Formula & Symmetry & System & Theory & Remark & Result \\
\hline
In6GaBi2 & C2/m & (100) surface, 9.2 Å film & r²SCAN & - & mean NN distance 3.033 Å; slab thickness between the outermost nuclei 7.625 Å; shortest nearest-neighbor distance 2.896 Å \\
Ti2TaAlC2 & P-3m1 & nitrogen replacing carbon (next to 3 Ta and 3 Ti), 1 in 16 & SOGGA11 & - & DOS near E_F (about ±0.4 eV) 0.354 states/eV per atom \\
cubic BAs & F-43m & (110) slab, 6.8 Å film & DFT-LDA & - & conduction band minimum below the vacuum level 5.09 eV \\
Ca2Pt4GaSi3 & P-4m2 & neutral silicon vacancy (4-fold site), 40-atom cell & r2SCAN+SOC & - & DOS near E_F (about ±0.4 eV) 0.476 states/eV per atom \\
TaMo3ReS10 & - & 2D sheet & HISS & - & conduction band minimum below the vacuum level 4.63 eV \\
A15 Ti3Ir & Pm-3n & - & r²SCAN & - & DOS near E_F (about ±0.4 eV) 1.232 states/eV per atom \\
B1 ZrC & - & cerium replacing zirconium, 1 in 16 & r2SCAN+SOC & - & substitutional energy 2.35 eV \\
La3CuAl3Si2 & P31m & In substituting for Si, 1 in 6 & GGA-PBEsol & - & DOS near E_F (about ±0.4 eV) 0.492 states/eV per atom \\
Na2NiSnO4 & P2/m & neutral sodium vacancy (site 2 of 2), 32-atom cell & GGA-PBEsol & - & net μ_spin per cell 7 μ_B; largest local magnetic moment (spin contribution) 1.461 μ_B \\
Na6TeSeH2 & Fm-3m & - & GGA-PBEsol & - & static k value 15.1 \\
BaMn2C2 & I4/mmm & (101) slab, 10.2 Å film & DFT-LDA & - & net spin moment 0.35 μB per atom \\
ordered Zr2Ge0.5Si0.5 & P4/mcc & (101) slab, 4.1 Å film & r²SCAN & - & surface energy 1.97 J m⁻² \\
HfZrSn & P4/nmm & (100) surface, 8.2 Å film & GGA-PBEsol & - & calculated band gap 0.00 eV \\
Bi2Sb2Se3Te3 & P2/m & sheet, 2 layers & DFT-LDA & - & ionization potential 5.37 eV \\
Sr2Cu2CoO2Se2 & I4/mmm & (100) surface, 3.9 Å film & LDA+SOC & - & calculated band gap 0.00 eV \\
IrPd2Te6 & P-31m & - & MACE-MPA-0 (machine-learned potential) & - & atomic volume 25.8 Å3/atom \\
K2AuMnBr6 & P-1 & cesium replacing potassium, 1 in 6 & Hartree-Fock & - & net μ_spin per cell 12 μ_B; largest local magnetic moment (spin contribution) 4.495 μ_B \\
CoNi2 & - & (001) film, about 10 Å thick, with Pt for the outermost Ni & r²SCAN & - & calculated band gap 0.00 eV \\
ScAg2Zn & P4mm & (110) slab, 9.4 Å film & r²SCAN & - & electron work function 3.89 eV \\
Ti5Pt3 & Cmmm & Pd substituting for Pt (next to 4 Pt and 8 Ti), 1 in 12 & WC & doubtful: it includes the strain energy of another functional's geometry & substitutional energy 0.72 eV \\
Ba3Cu6Si2Ge & C2/m & - & r2SCAN+SOC & - & DOS near E_F (about ±0.4 eV) 0.390 states/eV per atom \\
MgGeSb2 & P3m1 & (11-20) slab, 6.6 Å film & WC & doubtful: it includes the strain energy of another functional's geometry & surface energy 0.32 J m⁻² \\
Y2AgGe2 & P4/mbm & neutral nitrogen in an interstitial position, 30-atom cell, from the pure elements & DFT-LDA & doubtful: it includes the strain energy of another functional's geometry & defect formation energy -1.91 eV \\
ordered AlAs0.25Sb0.75 & P3m1 & (11-20) slab, 8.5 Å film & HSE & - & ionization potential 5.51 eV \\
MnSb2 & Pa-3 & - & r²SCAN & - & atomic volume 24.2 Å3/atom \\
chalcopyrite CdGeAs2 & - & gallium replacing cadmium, 1 in 8 & r²SCAN & - & lattice parameter along the a axis 5.968 Å; lattice constant c 11.31 Å; average bond length at the dopant site (4 nearest neighbors) 2.518 Å; relative variation of the volume per atom -0.315 % \\
ZrRu3C & Pm-3m & Ta substituting for Zr, 1 in 8 & GGA-PBEsol & - & DOS near E_F (about ±0.4 eV) 0.331 states/eV per atom \\
ordered Fe3Sn0.5Si0.5 & P4/mmm & antimony replacing tin, 1 in 4 & OFR2 & - & DOS near E_F (about ±0.4 eV) 0.792 states/eV per atom; DOS spin polarization near E_F -21.88 %; net μ_spin per cell 46.26 μ_B; largest local magnetic moment (spin contribution) 2.643 μ_B \\
alpha-AgGaO2 & - & chromium replacing gallium, 25% Cr & r²SCAN & doubtful: two programs disagree under PBEsol & largest local magnetic moment (spin contribution) 2.876 μ_B \\
RuIr3 & P4/mmm & (110) slab, 3.8 Å film & r²SCAN & - & mean NN distance 2.550 Å; slab thickness between the outermost nuclei 1.780 Å; shortest nearest-neighbor distance 2.530 Å \\
Sr4AuN2I & R-3m & - & DFT-LDA & - & calculated largest E_g near the Fermi energy 0.766 eV; calculated gap between the highest occupied and lowest unoccupied levels 0.766 eV \\
Mg4Co3RhSi2 & Amm2 & - & GGA-PBEsol & - & atomic volume 14.4 Å3/atom \\